MgGeSb2 (I-42d), Li on Mg's site by a hydrogen-like model (on r²SCAN+rVV10's band mass) (remark: a hydrogen-like estimate) -> defect's acceptor level, above the valence-band top 0.02 eV, defect's deepest level, from the nearer band edge 0.02 eV
ScAl7N8 (Cm) by r2SCAN -> electronic permittivity by r2SCAN 4.52
Ca₃Zr₂O₇ (I4/mmm, No. 139) by r2SCAN -> volume 14.1 Å³ per atom
Ag2SnCl6 (R-3) by HSE06 -> calculated least direct gap 3.30 eV
NiSi₂ (Fm-3m, No. 225), (311) face, spin-restricted by r2SCAN -> surface energy 1.39 J/m²
KLuZnTe₃ (Cmcm, No. 63) by r2SCAN -> electronic permittivity by r2SCAN 6.40
CuIn₁₅Sb₈P₈ (C2, No. 5) by r²SCAN+rVV10 -> volume 29.0 Å³ per atom
L12 Pd₃Au (Pm-3m, No. 221), (110) face by RPBE -> work function 4.79 eV